{"formula": "the gas-phase reaction IrCl(CO)2 → Ir(CO)2 + Cl", "xc": "PBE0-D3(BJ)", "initial-state Ir-Cl bond length for the ligand that is lost [angstrom]": 2.210, "total Wiberg-Mayer bond index to the leaving ligand": 0.61, "relaxed force constant of the bond that breaks [N/m]": 282, "QTAIM charge of the leaving ligand in the reactant [e]": -0.49, "ΔE_elec for dissociation into unrelaxed fragments [kJ/mol]": 511}
{"formula": "cubic strontium titanate", "case": "interstitial Al atom, under the most favourable growth conditions for the dopant, Δμ_Al = -0.56 eV relative to the elemental phase", "xc": "r²SCAN with HSE06 band edges", "remark": "a lower state may be missing; not checked against measurements", "formation energy (charge +3, Fermi level at VBM) [eV]": -5.71, "defect formation energy at mid-gap [eV]": -0.71}
{"formula": "anatase TiO2 with 1 Be for Ti and 1 O vacancy in 16 formula units", "case": "lowest arrangement found, stress-free", "xc": "PBEsol", "remark": "the same calculation in r2SCAN+rVV10 missed its lab check; the rutile cell is partly reconstructed; the rutile cell can't hold a distortion that may lower it; these methods wrongly put other TiO2 phases below rutile", "E_rel (rutile reference) [meV per formula unit]": -21.3}
{"formula": "hafnium oxide (HfO2)", "sg": "Pca2_1, orthorhombic", "case": "Sc-for-Hf substitution, minimum-energy configuration at every charge state", "xc": "DD-r²SCAN", "remark": "not checked against measurements", "lowest principal value of the elastic dipole tensor for q = -1, EF = E_VBM (positive = expansive) [eV]": -0.8, "intermediate principal component of the defect elastic dipole in charge state -1, Fermi energy at the valence-band maximum, positive for a defect that expands the host [eV]": 2.4, "elastic dipole tensor, max. principal value (q = -1, EF at VBM, > 0 for expansion) [eV]": 2.9}
{"formula": "InGaZnO4 with an amorphous structure", "case": "Zn atom (bonded to 4 O; to 5 O without the defect; 3.74 Å from the defect) at an O vacancy holding one H (charge -1; as H on metal; the missing O was bonded to 2 In, 1 Ga and 1 Zn; nearest metals In at 1.6 Å, In at 2.0 Å, Zn at 2.2 Å, Ga at 3.3 Å and Ga at 3.4 Å)", "xc": "HSE06 on r²SCAN geometries", "remark": "such values missed their lab check; a learned potential made the glass; metals trap two of the electrons, and in HSE06 such forms are almost never as stable as charge +1; the sign means little, as η is near 1", "⁶⁷Zn quadrupole coupling C_Q (eQV_zz/h) [MHz]": 18.3}
{"formula": "a parallel bilayer of WS2 in AbA BcB stacking", "case": "at +1% biaxial strain, sites lettered from the bottom, anions in capitals", "xc": "LDA", "remark": "not checked against measurements", "VBM relative to the vacuum level above [eV]": -5.454, "conduction band edge Ec relative to the vacuum level on the upper side [eV]": -4.246}
{"formula": "antipolar orthorhombic (Pbca) HfO2 with Sn on 25% of the cation sites", "case": "stress-free, one quasi-random Hf24Sn8O64 cell", "xc": "PBEsol", "remark": "not checked against measurements", "energy relative to the polar o-phase (Pca2_1) [meV per formula unit]": -9.5}
{"formula": "P in place of one Rh atom 2.3 Å below the Al/Rh-terminated RhAl(110) surface", "case": "P relaxes off the site", "xc": "rev-vdW-DF2", "remark": "this method missed its lab check on pure metals; metastable, as a structure with a displaced host atom lies lower", "ΔE_sub (P from PH3(g) − 3/2 H2(g), Rh to Rh(s)) [eV]": 2.33, "solute segregation energy (zero at the corresponding site 4.3 Å deep, negative where this site is more stable) [eV]": -0.83}
{"formula": "the gas-phase dissociative electron attachment e⁻ + RuHF2 → RuF2 + H⁻", "xc": "B2GP-PLYP-D3(BJ)//ωB97X-D3(BJ)", "remark": "not checked against measurements", "0 K thermochemical limit for the reaction [eV]": 1.71}
{"formula": "wurtzite gallium nitride", "case": "vacancy-Si pair (V_Ga–Si_Ga), charge -2, atom: Si with 4 N at 1.69 to 1.81 Å, part of the defect", "xc": "r²SCAN ΔSCF", "remark": "such values missed their lab check; the frozen core may make Si's shifts 10 to 20% too large", "Si 2p binding energy minus that of silicon substituting for gallium in charge state +1 [eV]": -1.47, "initial-state component of the Si 2p XPS chemical shift, referenced to silicon substituting for gallium in the +1 charge state [eV]": -1.49, "final-state screening term in ΔEB(Si 2p) relative to Si_Ga(q = +1) [eV]": 0.02}
{"formula": "amorphous SiO2 slab bearing 4.1 OH per square nanometer of surface", "case": "band of the antisymmetric deformation of CH3 bonded to Si (4 modes per cell) at the reacting site after the step O-H* + O-SiMe2(NMe2)* → (O)2SiMe2* + HNMe2 (earlier: SiMe2(NMe2)2 binds at O-H and loses NMe2 as HNMe2), simulation cell of 1.5 nm²", "xc": "r²SCAN+rVV10", "remark": "such values missed their lab check in r2SCAN+rVV10; one small patch, and a learned potential made the glass; the product may have lower forms", "harmonic wave number of the lowest-energy mode in the band [cm^-1]": 1434, "harmonic vibrational frequency of the band's highest mode [cm^-1]": 1452}
{"formula": "amorphous Si3N4 with 4.3 NH2 and 4.3 NH per nm²", "case": "tricarbonyl(1,3-cyclohexadiene)ruthenium adsorbed on a full inhibitor layer of acetylacetone (enol) (bound by Hacac + NH2* → C5H7O2* + NH3; 3.4 per nm²), less one molecule per cell,, 1.16 nm² cell", "xc": "optB88-vdW//r²SCAN+rVV10", "remark": "not checked against measurements; one patch of a glass that a learned potential made; the slab has a lower form", "molecular ΔE_ads (negative for binding) [eV]": -0.99}
{"formula": "second intermediate in the aqueous cleavage of the Si-Si bond of Si(BH3⁻)(SiH3)(OH)-SiH3 (a cluster model of silicon with boron) by OH⁻", "case": "3 further explicit waters, etchant at 1 mol/L, associative path; at this point: with the bond broken and a new group on the center", "xc": "ωB97M-V/SMD//B3LYP-D4", "remark": "continuum solvation is poor at so high a charge", "partial charge on the central Si from IAO population analysis [e]": 1.15, "leaving Si atom charge (IAO) [e]": -0.29}
{"formula": "HfGa2-type TiAl2", "case": "r2SCAN-optimized geometry", "xc": "PBEsol + Boltzmann transport with a constant mean free path", "remark": "the same calculation in r2SCAN missed its lab check; so anisotropic that a polycrystal's value can lie far from the mean", "ordinary Hall effect (OHE) coefficient in a weak a-axis magnetic field at 295 K (negative for electrons) [×10⁻¹⁰ m³/C]": -1.30, "low-field ordinary Hall coeff. (295 K, B ∥ c, n-type negative) [×10⁻¹⁰ m³/C]": -3.52, "orientation-averaged normal Hall coefficient at 295 K (low field, negative for n-type conduction) [×10⁻¹⁰ m³/C]": -2.04}
{"formula": "SiCl2(ads) → SiCl(ads) + Cl(ads) on TiSi(210) (Si termination, b < c < a setting)", "xc": "harmonic transition-state theory on RPBE//rev-vdW-DF2", "log₁₀ of the forward rate constant kf (s⁻¹) at 200 °C": 11.1, "log₁₀ of the forward rate constant kf (s⁻¹) at 300 °C": 11.4, "log₁₀ of the forward rate constant kf (s⁻¹) at 400 °C": 11.6, "log10 kb (s⁻¹ per site, unit coverages) at 300 °C": 10.4, "log10 of the fraction of gas-phase collisions with the surface that lead to reaction at 300 °C": 0.0}
{"formula": "otherwise H-covered Ge(001)-2×1", "case": "reaction Br* + H* → HBr(g) (recombinative desorption) at neighbouring atoms of two dimers in one row (Ge-Br and Ge-H), 2.56 nm² cell", "xc": "r²SCAN+rVV10", "remark": "not checked against measurements", "reaction energy including product desorption [eV]": 2.55}
{"formula": "O⁺ fragment ion production via e⁻ + SiOF(OH) → SiF(OH) + O⁺ + 2e⁻ in the gas phase", "xc": "B2GP-PLYP-D3(BJ)//ωB97X-D3(BJ)", "remark": "not checked against measurements", "0 K thermochemical limit for the reaction [eV]": 19.12}
{"formula": "perovskite-type SrTiO3", "case": "pseudomorphic (110) film on SrMoO3, P1 phase, pseudocubic frame with a ≤ b", "xc": "r²SCAN+rVV10", "remark": "not checked against measurements; its symmetry isn't settled", "unit cell parameter a [angstrom]": 3.910, "b lattice parameter [angstrom]": 3.913, "lattice parameter c [angstrom]": 3.961, "volume per formula unit [Å^3]": 60.58, "average inter-octahedral bond angle at the shared anions [°]": 171.7, "maximum lattice angle deviation from 90° [°]": 1.5}
{"formula": "[CoI(H2O)5]⁺(aq)", "case": "oct., spin mult. 4", "xc": "B3LYP-D4/C-PCM with no outer waters", "r(O–H) for the most positive H [angstrom]": 0.971, "vibrational ZPE [kJ/mol]": 321.5, "coordination number of the Co center": 6}
{"formula": "the transition state of the gas-phase reaction WCl5 + SiH(NH2)3 → WHCl4 + SiCl(NH2)3", "case": "doublet path; second reactant: a molecular model of a hydride on nitride; surface modeled: silicon nitride", "xc": "ωB97X-D3(BJ)", "remark": "another of the model's groups binds in the highest saddle, which may lie too low", "interatomic distance R(W-Cl) of the cleaving bond [angstrom]": 2.51, "order of the breaking tungsten-chlorine bond from Mayer analysis": 0.60, "interatomic distance R(Si-H) of the cleaving bond [angstrom]": 1.63, "order of the breaking silicon-hydrogen bond from Mayer analysis": 0.47, "incipient W–H bond distance [angstrom]": 1.82, "Mayer bond order of the developing tungsten–hydrogen bond": 0.44}
{"formula": "the aqueous cleavage of the Si-O bond of Si(OH)2F-OH by HF2⁻", "case": "3 further explicit waters, etchant at 1 mol/L, associative path", "xc": "ωB97M-V/SMD//B3LYP-D4", "remark": "this method missed its lab check", "Gibbs free energy of the product complex relative to the separated reactants at 25 °C [kJ/mol]": -17.5}
{"formula": "adsorbate-free Mo(110) surface", "case": "ordered monolayer of the alcohol C18H38O (R-OH → RO* + ½ H2, R = octadecyl), 3.58 molecules per square nanometre, with 1 in the computational cell", "xc": "rev-vdW-DF2", "number of tail bonds in the gauche conformation [per cell]": 0, "average number of bonds to the surface [per molecule]": 3, "mean molecule–substrate oxygen–molybdenum bond distance [angstrom]": 2.20}
{"formula": "platinum (Pt)", "sg": "Fm-3m, cubic", "case": "suspended 0.58 nm diameter [111]-oriented nanowire, 12 atoms per unit cell", "xc": "PBEsol", "remark": "its moments gain little, and may vanish with more k-points", "max. site magnetic moment [Bohr magnetons]": 0.34, "lowest signed atom-resolved magnetic moment (positive along the largest moment) [Bohr magnetons]": 0.25, "signed sum of atomic magnetic moments in the 12-atom cell [Bohr magnetons]": 3.78}
{"formula": "nitrided SiO2 on the polar faces of 4H-SiC", "case": "O vacancy (charge +2; 5.4 Å into the amorphous SiO2 from the interface at the Si face (0001) of 4H-SiC; nearest its centre are Si at 2.5 Å, O at 2.5 Å and O at 2.6 Å) in a stack", "xc": "PBEsol on HSE06 geometries", "remark": "atoms' shifts narrowly missed their lab check; one small model of the interface; atoms move off their sites", "defect-induced initial-state O 1s binding-energy shift for one atom 2.8 Å from the defect center (higher-valued of 2 site types at that distance) [eV]": 2.57, "defect-induced initial-state Si 2p core-level shift for one atom 2.8 Å from the defect center [eV]": 1.61, "defect-induced initial-state Si 2p core-level shift for one atom 3.0 Å from the defect center [eV]": 2.05, "defect-induced initial-state O 1s core-level shift for one atom 3.3 Å from the defect center [eV]": 1.31, "initial-state O 1s core-level shift (CLS) in binding energy due to the defect for a single atom at 3.4 Å from its centre (lower in value of 2 inequivalent sites there) [eV]": 0.82, "defect-induced initial-state O 1s binding-energy shift for one atom 3.4 Å from the defect center (higher-valued of 2 site types at that distance) [eV]": 2.54}
{"formula": "interstitial H near the SiO2/Si0.75Ge0.25(001) interface, with Si0.75Ge0.25 strained to match Si", "case": "Si0.75Ge0.25 side of interface 2, 0.9 Å in, coordinated by 2 Si when charged +1 and by 1 Si when charged -1", "xc": "TASK", "remark": "one site in one model; the same calculation in HSE06 missed its lab check", "thermodynamic charge-state transition energy (+1/-1) from the valence band top of Si0.75Ge0.25 [eV]": 0.43}
{"formula": "gas-phase ion-pair dissociation e⁻ + GaH(OH) → Ga(OH)⁺ + H⁻ + e⁻", "xc": "CCSD(T)//ωB97X-D3(BJ)", "remark": "not checked against measurements", "0 K thermochemical limit for the reaction [eV]": 9.96}
{"formula": "reaction of H2O with GeH3(GeH3) in water to give GeH4 and GeH3(OH)", "case": "in pure water, 1 M undissociated molecules, continuum solvation only", "xc": "LC-ωPBE-D3(BJ)/SMD//B3LYP-D4", "remark": "checked against only a few measurements", "Gibbs free energy change for the reaction at 25 °C [kJ/mol]": 7.5}
{"formula": "thermal ALD of NiAl on Al/Ni-terminated NiAl(110) from Ni(CH2CHCH2)Cp, then AlI3, then H2", "case": "doses: 10 Pa for 2 s then 100 Pa for 10 s then 100 Pa for 10 s, with 5 s purges", "xc": "a mean-field microkinetic model on rev-vdW-DF2 (worse than guessing on published processes)", "remark": "this model missed its lab check; the model has no sink for the precursor's carbon, so any that stays limits growth; no sign that the precursor is stable; the precursor may go on decomposing, so the real window may end far lower; the film may be impure; by-products leave only because the model's crowding weakens their binding", "T_max of the ALD window (temperature scan from 50 to 400 °C) [°C]": 400}
{"formula": "W_1 on Au(111)", "xc": "r²SCAN+rVV10", "shortest distance to an Au atom at the transition state of the lowest-barrier hop [angstrom]": 2.57, "height above the topmost atom of the clean surface at the saddle point of the lowest-barrier hop [angstrom]": 1.81, "Bader charge at the transition state for the most favourable hop [e]": 0.70, "size of the adatom's Hirshfeld spin moment at the activated state of the easiest hop [Bohr magnetons]": 3.51}
{"formula": "native oxide of Co metal (wurtzite CoO(0001) model, 5.7 bridging OH groups per nm²)", "case": "reaction Ru(dmbd)(CO)3 → Ru(dmbd)(CO)2* + CO (Ru(dmbd)(CO)3 = tricarbonyl(2,3-dimethylbutadiene)ruthenium), supercell area of 1.40 nm²", "xc": "r²SCAN+rVV10", "Ru–O separation at the saddle point for the bond that forms [angstrom]": 2.53, "Ru–C separation at the saddle point for the bond that breaks [angstrom]": 2.31, "lower bound on the imaginary frequency along the reaction coordinate at the transition state [cm^-1]": 46, "zero-point vibrational energy (ZPVE) correction to the transition-state energy vs separated reactants [eV]": -0.01}
{"formula": "tetragonal (P42/nmc) Hf0.5Zr0.5O2 with Ge on 3.12% of the cation sites", "case": "stress-free, one quasi-random Zr16Hf15GeO64 cell", "xc": "r2SCAN", "remark": "not checked against measurements", "shortest axis of the pseudocubic unit cell [angstrom]": 5.070, "intermediate-length cell edge in the pseudocubic setting [angstrom]": 5.072, "largest of the three pseudocubic cell lengths [angstrom]": 5.213}
{"formula": "NbSi2(s) formation via NbCl5(g) + 13/4 SiH4(g) → NbSi2(s) + 5/4 SiCl4(g) + 13/2 H2(g)", "xc": "CCSD(T) with measured sublimation enthalpies and rev-vdW-DF2's formation energy of the solid", "ΔH(298 K) of reaction [eV]": -3.70}